Q: What does GGA-PBEsol give for Co1 Cr1 Mn1 Rh1 in P4/nmm, tetragonal (superlattice with 1/1 periodicity)?
A: The density is 9.090 g/cm3, the average distance from each atom to its closest neighbor is 2.511 angstrom, the lattice constant a is 4.088 angstrom, the lattice parameter c is 5.875 angstrom, the avg. distance from Mn to its 8 NNs is 2.528 angstrom and the avg. distance from Cr to its 8 NNs is 2.506 angstrom.

Task: estimate the LAK result for Fe1 Ni2 Pt1 in P2/m, monoclinic.
Answer: total magnetic moment per atom 1.3 μB/atom